{"formula": "orthorhombic AuSn", "sg": "#62", "case": "gold-197 Mössbauer spectra", "xc": "r2SCAN", "QS(Au) [mm/s]": 1.03, "electric field gradient Vzz at Au [×10²¹ V/m²]": 9.51, "quadrupole asymmetry parameter for gold": 0.37}
{"formula": "monoclinic Co3CrS4", "sg": "#8", "xc": "r2SCAN", "mean Bader charge on cobalt atoms [e]": 0.73, "mean Bader charge on chromium atoms [e]": 1.09, "mean Bader charge on sulfur atoms [e]": -0.82}